Calculated properties

| Crystal | Symmetry | System | Method | Remark | Result |
|---|---|---|---|---|---|
| Sn4Ge3 | C2/m | (001) surface, 12.3 Å film | PBE | doubtful | density of states N(E) averaged over approximately EF ± 0.2 eV 0.435 states/eV per atom |
| CrB-type CaSi | - | (001) facet, 5.8-Å-thick slab | optB88-vdW | - | density of states N(E) averaged over approximately EF ± 0.2 eV 1.104 states/eV per atom |
| TiNbSi4 | F222 | (110) surface, 8.3 Å film | PBEsol | - | density of states N(E) averaged over approximately EF ± 0.2 eV 0.488 states/eV per atom |
| NbWS₄ | Cm, No. 8 | - | LDA | - | density of states N(E) averaged over approximately EF ± 0.2 eV 0.456 states/eV per atom |
| yuanjiangite (AuSn) | - | - | r2SCAN | - | density of states N(E) averaged over approximately EF ± 0.2 eV 0.303 states/eV per atom; ⟨vF⟩ 11.81 10⁵ m/s |
| LaRu₂Si₂ | I4/mmm, No. 139 | (100) facet, 4.2-Å-thick slab | PBE | - | density of states N(E) averaged over approximately EF ± 0.2 eV 0.809 states/eV per atom |
| Co4HfZrSi4 | C2/m | - | r2SCAN | - | density of states N(E) averaged over approximately EF ± 0.2 eV 0.429 states/eV per atom |
| Ni₂TlS₂ | I4/mmm, No. 139 | (101) facet, 10.7-Å-thick slab | PBEsol | - | density of states N(E) averaged over approximately EF ± 0.2 eV 0.882 states/eV per atom |